Simulation summary

compound & space group & case & method & remark & electron-phonon resistivity at 300 K [μΩ·cm] \\
\hline
Sc3GaC & P63/mmc & on the lattice of Sc3GaO & GGA-PBEsol & doubtful & 52.0 \\